formula, space group, method, result
Ni2CrSnO6, R3, r2SCAN+U, maximum ρλ over the transport axes 52.1 ×10⁻¹⁶ Ω m²; degree of spin polarization of the current 100 %
La3Pd7P4, C2/m, r²SCAN, formation enthalpy -1.06 eV per atom
AuSnTe, Pmn21, r2SCAN+rVV10, K_0 73 GPa
Ti4Ir7Ge6, Im-3m, r²SCAN, volume 15.2 Å³/atom